Ni9Fe2Mn (No. 65), +1.6% (001) biaxial strain / DFT-LDA / net spin moment 1.20 μB/atom
AlBN2 (R3m) / GGA-PBE / effective mass of electrons 0.43 m_e
Ca2CrV2O9 (P21) / PBE+U / ΔH_f -2.63 eV atom⁻¹
GaAl3O6 (Cm) / GGA-PBEsol / mean atomic volume 9.5 Å³/atom